| Formula | Space group | Case | Method | Remark | Calculated E_gap [eV] | measured |
|---|---|---|---|---|---|---|
| tetragonal In2TaTi3 | P4/mmm, tetragonal | at 7.5 GPa | PBEsol | - | 0.00 | - |
| trigonal Ga2Ag2SrBa | P-3m1, trigonal | - | HSE06 | - | 0.00 | - |
| hexagonal YLaO3 | P6_3/mmc, hexagonal | - | r2SCAN+rVV10 | - | 3.81 | - |
| rhombohedral Zn2CdMg2Se5 | R3m, rhombohedral | +1.5% biaxial strain in the (0001) plane, other dimensions held | r2SCAN | - | 1.66 | - |
| TiBr2 | R3m | on the lattice of TiCl2 | HSE06+D3 | - | 0.94 | - |
| rhombohedral Al2NP | R3m, rhombohedral | at 7.5 GPa | r2SCAN0 | - | 1.29 | - |
| MoPt2-type VPt2 | Immm | -0.75% biaxial strain in the (010) plane | WC | - | 0.00 | - |
| Y2SbTe | P4/mmm | on the lattice of In2SbTe | rSCAN | - | 0.00 | - |
| tetragonal Mo2TaZrGe2 | P4mm, tetragonal | - | WC | - | 0.00 | - |
| tetragonal HfTiSb | I4mm, tetragonal | on the lattice of TiNbSb | r2SCAN | - | 0.00 | - |
| orthorhombic GaIr | Pnma, orthorhombic | - | LDA | - | 0.00 | - |
| rhombohedral MgTe | R-3m, rhombohedral | +1% biaxial strain in the (0001) plane | r2SCAN+D4 | - | 2.55 | unstrained MgTe (phase not stated): band gap = 3.5 eV (approximate) |
| orthorhombic Al2BiLaO6 | Imm2, orthorhombic | - | HSE06 | doubtful: the result may owe much to the strain of another method's geometry | 4.71 | - |
| tetragonal Al2Co3Zn | P4/mmm, tetragonal | on the lattice of MgCo3Al2 | HSE06 | - | 0.00 | - |
| orthorhombic Cu2LiCsBr4 | I222, orthorhombic | +1% uniaxial strain along [100] | vdW-DF3-opt1 | - | 2.18 | - |
| orthorhombic Pb2Si5C | Cmm2, orthorhombic | on the lattice of Sn2Si5C | r2SCAN | - | 0.00 | - |